Simulation summary

HfTiBN [R3m] was studied in DFT-PBEsol, where its lattice constant a equals 3.158 Å and its lattice constant c equals 15.77 Å. P substituting for Si (site 1 of 8) in GeSi4 [Cm] (1 in 24) was studied in DFT-PBE, where its lattice constant a equals 6.766 Å, its lattice constant b equals 3.901 Å, its lattice constant c equals 15.98 Å, its mean distance from the doped site to its 4 nearest neighbours equals 2.386 Å and its change in volume per atom equals -0.548 %. β-diplatinum silicide was studied in DFT-r2SCAN, where its lattice constant a equals 6.479 Å, its lattice constant c equals 3.614 Å, its density equals 15.86 g/cm³, its mean distance to the nearest neighbour equals 2.412 Å and its mean distance from Si to its 3 nearest neighbours equals 2.401 Å. Experiment gives Pt2Si (P-62m) a = 6.43 Å (hP9) and a density of 16.271 g/cm³ (β, Fe2P type, X-ray density). Within DFT-r2SCAN, Pd substituting for Pt (site 4 of 4) in Zr3TiPt4Si4 [Pm] (1 in 8) is found to have a lattice constant a of 6.569 Å, a lattice constant b of 3.881 Å, a lattice constant c of 7.516 Å, a mean distance from the doped site to its 12 nearest neighbours of 2.813 Å and a change in volume per atom of 0.006 %. A Ge_Ga center in In2GaTe3 [P-3m1] (substituted fraction x = 1/4) was studied in DFT-PBE, where its lattice constant a equals 4.379 Å, its lattice constant c equals 10.66 Å, its mean distance from the doped site to its 6 nearest neighbours equals 3.019 Å and its change in volume per atom equals -0.113 %. Within DFT-PBEsol, Zr8C3N5 [P1] is found to have a lattice constant a of 3.251 Å, a lattice constant b of 5.634 Å and a lattice constant c of 11.26 Å. Within DFT-PBEsol, CoNiRu [Imm2] is found to have a lattice constant a of 2.553 Å, a lattice constant b of 3.529 Å, a lattice constant c of 7.471 Å, a density of 10.79 g/cm³, a mean distance to the nearest neighbour of 2.478 Å and a shortest distance between two atoms of 2.476 Å. Within DFT-PBE, sphalerite zinc telluride is found to have a lattice constant a of 6.163 Å, a density of 5.476 g/cm³, a mean distance to the nearest neighbour of 2.669 Å and a shortest distance between two atoms of 2.669 Å. Experiment gives it a = 6.101 Å and a density of 5.7 g/cm³ (300 K).